First-principles data

SrPdAg4 (P-6m2), -3% biaxial strain in the (10-10) plane / r2SCAN / volume 20.3 Å³/atom
MgZn2O3 (I4/mmm), +0.8% biaxial strain in the (001) plane / MS-B86bl / volume 10.0 Å³/atom